Simulation summary

Task: estimate the revTPSS result for ThSi (space group I41/amd).
Answer: E_f -0.76 eV per atom
As measured, ThSi (orthorhombic, Pnma) has a formation enthalpy of -128 kJ/mol (298 K).

Q: What does r2SCAN give for Bi2MgSe4 (space group P4122)?
A: The average volume per atom is 27.4 Å^3/atom.